Calculated properties

formula & symmetry & case & functional & result & expt. \\
\hline
Li-Hg compound LiHg$_{2}$ & P6$_{2}$22, hexagonal & - & DFT (r2SCAN) & bulk modulus 35 GPa & - \\
tetragonal Ag2BaGeTe4 & #121 & - & hybrid DFT (HSE06) & calculated band gap 0.32 eV & - \\
AlSr$_{2}$GeO$_{6}$ & Fm-3m, cubic & - & DFT (r2SCAN) & energy of formation -2.67 eV/atom & - \\
Nb-W compound Nb$_{3}$W & Cmme, orthorhombic & (110) slab & DFT (r2SCAN) & work function 3.93 eV & - \\
Pd$_{2}$Te$_{3}$ (palladium telluride) & R-3m, rhombohedral & - & r2SCAN+rVV10 & volume 23.6 Å³/atom & - \\
Mg$_{2}$FeNb$_{2}$O$_{8}$ (magnesium iron niobium oxide) & C2/c, monoclinic & - & r2SCAN+U & energy of formation -2.83 eV/atom & - \\
Cd$_{3}$Cu$_{6}$Sb$_{4}$Se$_{12}$ & R3, rhombohedral & temperature: 300 & DFT (r2SCAN) & lattice thermal conductivity in its best direction at 300 K by the Boltzmann equation in r2SCAN 1.82 W/(m K); mean lattice thermal conductivity with one isotope of each element at 300 K by the Boltzmann equation in r2SCAN 1.81 W/(m K); share of the heat-carrying phonons' scattering that is by four-phonon collisions at 300 K by the Boltzmann equation in r2SCAN 13.2 %; free path beyond which half of the heat is carried at 300 K by the Boltzmann equation in r2SCAN 94.5 nm; lattice thermal conductivity along a at 300 K by the Boltzmann equation in r2SCAN 1.82 W/(m K); lattice thermal conductivity along b at 300 K by the Boltzmann equation in r2SCAN 1.82 W/(m K) & - \\
SiP2O7 & P63/m & - & hybrid DFT (HSE06) & calculated least direct gap 8.18 eV; density 2.87 g/cm³; energy above competing phases -35 meV/atom & SiP2O7 (AIII, monoclinic, P21/c): density = 3.046 g/cm³ (single crystal, X-ray density, X-ray diffraction) \\